Calculated properties

## bare Mo(110) versus amorphous SiO2 with 4.1 OH per nm², initial uptake of Mo(CO)6 after the inhibitor methanesulfonic acid (100 Pa; a full layer wherever it stays), precursor at 10 Pa
transition-state theory on rev-vdW-DF2//r2SCAN+rVV10 (no better than guessing on published processes) results
remark: this method missed its lab check on sticking probabilities; first steps on ideal surfaces, not a film's selectivity; one patch of a glass that a learned potential made; the slab has a lower form; this approach missed its lab check on selectivity; uptake on Mo(110) may be too low
log10 uptake rate on Mo(110) minus log10 uptake rate on SiO2 at 150 °C: -2.3